Within DFT (r2SCAN), Ni2PtRhGe2 (P4mm) is found to have an intrinsic resistivity at 300 K of 23.6 μΩ·cm.